Crystal, Space group, System, Theory, Remark, Result
gaseous bis(1-dimethylamino-2-propoxo)nickel (Ni(dmap)2), -, "O atom (bonded to C and Ni; one of 2 alike), isolated, in vacuum", r2SCAN on r2SCAN+rVV10 geometries, -, "Bader charge of O (ground state) -1.13 e; Bader charge of O (with the core hole, counting its charge) -0.69 e"
gas-phase dissociation HfCl3(OPh) → HfCl3 + OPh, -, -, PBE0-D3(BJ)//ωB97X-D3(BJ), not checked against measurements, bond dissociation energy at 0 K 4.48 eV
vacant O site in amorphous In–Ga–Zn oxide (In:Ga:Zn = 1:4:1), -, 174-atom model no. 8, HSE06 (relaxed in HSE06) + transition-state theory with r2SCAN prefactors, a learned potential made the glass; not checked against measurements, "log10 of the defect's diffusivity in cm²/s (at 100 °C, Fermi level at the conduction band minimum, with trapping at charge 0) -21.6; log10 of the defect's diffusivity in cm²/s (at 200 °C, Fermi level at the conduction band minimum, with trapping at charge 0) -17.1; log10 of the defect's diffusivity in cm²/s (at 300 °C, Fermi level at the conduction band minimum, with trapping at charge 0) -14.2; log10 of the defect's diffusivity in cm²/s (at 400 °C, Fermi level at the conduction band minimum, with trapping at charge 0) -12.0"
"OH-terminated α-cristobalite SiO2(101), 4.9 single SiOH/nm²", -, "reaction O-Mg(C5H5)* + H2O + H2O → O-Mg(OH)* + CpH + H2O (co-reactant's ligand exchange; following O-H* + MgCp2 → O-Mg(C5H5)* + CpH; the grafted Mg is bonded to one O and one OH of the surface), 1.63 nm² supercell", ωB97M-V//r2SCAN+rVV10, not checked against measurements, "co-adsorption energy of both molecules before reaction (negative if bound) -1.88 eV; reaction energy (from the separated reactants to the separated products) -0.06 eV; reaction energy (from the separated reactants to the adsorbed products, before desorption) -1.58 eV; desorption energy of both gaseous products 1.52 eV"
amorphous InGaZnO4 of low density (4.75 g/cm³), -, "O atom (neighbours Ga at 1.96 Å (which has 4 O), Ga at 1.97 Å (4 O), Zn at 2.07 Å (3 O), Zn at 2.07 Å (4 O); 1.94 Å from the defect) at an O vacancy holding one H (charge +1; as H on metal; the missing O was bonded to 1 In, 1 Ga and 1 Zn; nearest metals Zn at 1.8 Å, Ga at 2.2 Å, In at 2.2 Å, Ga at 3.2 Å and Zn at 3.7 Å)", LAK on r2SCAN geometries, such values missed their lab check; a learned potential made the glass, quadrupole coupling C_Q of ¹⁷O -1.98 MHz; field-gradient asymmetry η 0.59
gaseous W(vinyl)F5, -, name: pentafluoro(vinyl)tungsten, binary-encounter-Bethe (BEB) theory on Hartree-Fock orbitals with an ωB97M-V threshold, not checked against measurements; Hartree-Fock's electronic state may differ from DFT's, total electron-impact ionization cross section at 12 eV 0.113 Å²; total electron-impact ionization cross section at 15 eV 0.545 Å²; total electron-impact ionization cross section at 20 eV 1.69 Å²; total electron-impact ionization cross section at 30 eV 5.38 Å²; total electron-impact ionization cross section at 50 eV 9.46 Å²; total electron-impact ionization cross section at 70 eV 11.1 Å²
reaction of adsorbed Ti(CH3)Cl3 with adsorbed AlH2 to give adsorbed Ti(CH3)Cl2 and adsorbed AlH2Cl on Al-terminated γ-TiAl(110), -, -, harmonic transition-state theory on r2SCAN+rVV10//rev-vdW-DF2, the same calculation in rev-vdW-DF2 missed its lab check on barriers; the slab's lower magnetic state isn't used, "log10 of the forward rate constant in s⁻¹ (200 °C, per site at unit coverages) 8.6; log10 of the forward rate constant in s⁻¹ (300 °C, per site at unit coverages) 9.4; log10 of the forward rate constant in s⁻¹ (400 °C, per site at unit coverages) 9.9"
MoSi2, I4/mmm, point defect Ni_Si, PBEsol, it's magnetic in only some functionals, local magnetic moment of the Ni defect atom along the cell's 0.00 μB
"Si(100)-(2×1) with two H per dimer, one on each dimer atom", -, "reaction Si-H* + Ru(cymene)(chd) → Si-Ru(chd)(cymene·H)* (Ru(cymene)(chd) = (1,3-cyclohexadiene)(p-cymene)ruthenium), surface cell area 1.18 nm²", rev-vdW-DF2//r2SCAN+rVV10, r2SCAN+rVV10 missed its lab check on barriers; a higher saddle may lie on the way; a lower path may exist, transition-state energy (relative to the separated reactants) 0.35 eV
monoclinic ZrO2, P21/c, "H_i–O_i center, lowest-energy structure taken separately for each charge", DD-r2SCAN, not checked against measurements, "lowest principal value of the elastic dipole (positive if it expands the crystal) (charge +1, Fermi level at the valence band top) 0.5 eV; middle principal value of the elastic dipole (positive if it expands the crystal) (charge +1, Fermi level at the valence band top) 3.9 eV; highest principal value of the elastic dipole (positive if it expands the crystal) (charge +1, Fermi level at the valence band top) 8.7 eV"
gas-phase reaction BiMe2F → BiMe2 + F, -, -, ωB97M-V//PBE0-D3(BJ), not checked against measurements, bond dissociation enthalpy at 298 K 419.7 kJ/mol; Gibbs energy of reaction at 298 K and 1 bar 381 kJ/mol; Gibbs energy of reaction at 500 K and 1 bar 355 kJ/mol; Gibbs energy of reaction at 700 K and 1 bar 328 kJ/mol
gas-phase reaction e + Pd(OH) → Pd⁺ + OH + 2e, -, -, PBE0-D3(BJ)//ωB97X-D3(BJ), not checked against measurements, thermochemical threshold energy at 0 K 10.59 eV
adsorbed SiCl3CH3 on Si-terminated TaSi2(10-12), -, -, rev-vdW-DF2, this method missed its lab check on binding energies, harmonic free energy of adsorption at 10 Pa (200 °C) 0.78 eV; harmonic free energy of adsorption at 10 Pa (300 °C) 1.02 eV; harmonic free energy of adsorption at 10 Pa (400 °C) 1.25 eV
2×1-reconstructed clean Ge(001), -, "reaction Sb (adatom) + Ge (top layer) → Sb (top layer) + Ge (adatom) (an adatom's exchange into the top layer), 2.56 nm² supercell", transition-state theory on RPBE//r2SCAN+rVV10, not checked against measurements, log10 of the rate constant of crossing the barrier in s⁻¹ (300 °C) 6.6; log10 of the rate constant of crossing the barrier in s⁻¹ (400 °C) 7.5; log10 of the rate constant of crossing the barrier in s⁻¹ (500 °C) 8.2
the reaction 3 NiCp2(g) + 2 SiCl4(g) + 7 H2(g) → Ni3Si2(s) + 6 CpH(g) + 8 HCl(g), -, -, ωB97M(2) with measured sublimation enthalpies and rev-vdW-DF2's formation energy of the solid, the same calculation in ωB97M-V missed its lab check, reaction enthalpy at 298 K 3.84 eV
reaction 14/3 Rh(s) + B2H6(g) → 2/3 Rh7B3(s) + 3 H2(g), -, -, optB88-vdW//rev-vdW-DF2, not checked against measurements, electronic reaction energy -1.39 eV; reaction free energy with each gas at 1 bar (200 °C) -2.88 eV; reaction free energy with each gas at 1 bar (300 °C) -3.12 eV; reaction free energy with each gas at 1 bar (400 °C) -3.36 eV
"single Ru adatom on TiN(111), with a full layer of O in the places of the next N, and H on one O in three", -, non-reacted adsorption configuration, RPBE, the same calculation in r2SCAN+rVV10 missed its lab check; rests on an intact structure that is metastable against reacting with the surface; an idealized termination, binding energy against the free atom (positive if bound) 1.03 eV
a 2-atom Cu cluster on Ir(111), -, "lowest form found, unreacted with the surface", PBEsol, the same calculation in r2SCAN+rVV10 missed its lab check, binding energy per atom against isolated adatoms (positive if bound) 0.08 eV; energy to detach one atom as an isolated adatom 0.17 eV; energy per atom relative to the bulk metal 0.41 eV; binding energy per atom against free atoms (positive if bound) 3.67 eV
Al adatom on Al-terminated θ-CuAl2(110), -, surface atoms displaced to the lowest-energy structure found in the as-cut cell, r²SCAN, not checked against measurements, "effective formation energy (against the bulk, stoichiometric crystal at 300 °C) 0.43 eV"
amorphous indium gallium zinc oxide with an atomic ratio of In:Ga:Zn = 1:3:6, -, "O atom (neighbours Zn at 1.90 Å (which has 4 O), Zn at 1.92 Å (4 O), Zn at 2.14 Å (4 O), In at 2.15 Å (5 O)), undefected host, quenched structure no. 4, broadening width 1 eV, energies corrected to reproduce the experimental peak in ZnO", r2SCAN with a full core hole, not checked against measurements; a learned potential made the glass, peak cross-section of the O K-edge absorption (1st of 3 peaks) 1.09 Mb; peak cross-section of the O K-edge absorption (2nd of 3 peaks) 1.08 Mb; peak cross-section of the O K-edge absorption (3rd of 3 peaks) 0.42 Mb
aqueous cleavage of the Al-O bond of Al(OH)2(H2O)-OAl(OH)2(H2O) (a cluster model of Al2O3) by oxalic acid, -, "3 additional explicit water molecules, 1 M etchant, pathway in which the metal first binds the incoming group", r2SCAN-D4/SMD//B3LYP-D4, "this method missed its lab check; the metal has fewer neighbors than in many solids, so may react far more easily than its film; the metal may hold too few waters; ωB97M-V's barriers on metals are below measured ones; forms with a further bridge, which can be much lower, were left out", "Gibbs energy barrier at 25 °C (largest rise from the reactants or any minimum reached first) 72.4 kJ/mol; log10 of the Eyring rate per bond in s⁻¹ (25 °C, 1 mol/L of etchant) 0.1"
amorphous In-Zn-O with In:Zn = 5:1, -, "O atom (bonded to 4 In; to 3 In without the defect; 2.99 Å from the defect) at interstitial H (charge -1; as a hydroxyl; nearest metals In at 2.4 Å, In at 2.6 Å, In at 2.6 Å, In at 2.9 Å and In at 3.0 Å)", LAK on r2SCAN geometries, "such values missed their lab check; a learned potential made the glass; it may ionize in a larger cell; metals trap two of the electrons, and in HSE06 such forms are almost never as stable as charge +1; includes a lasting rearrangement of the glass", quadrupole coupling C_Q of ¹⁷O 2.84 MHz
4H-SiC, P63mc, "Os on Si's site, in its lowest form at each charge", r²SCAN, not checked against measurements, transition level above valence band (0/-1) 2.39 eV; pressure coefficient of the transition level's height above the valence band (0/-1) 4 meV/GPa; pressure coefficient of the transition level's depth below the conduction band (0/-1) -2 meV/GPa
"MoCl5 on H-covered Co(0001) (θ_H = 1 ML, fcc hollows)", -, "adsorbed as the whole molecule, 1.19 per square nanometre", r2SCAN+rVV10, "partly dissociated, with a bond stretched by over 18%", net Bader charge on the adsorbate -0.61 e; work function change on adsorption 1.16 eV; magnitude of the adsorbate's Hirshfeld spin moment 2.09 μB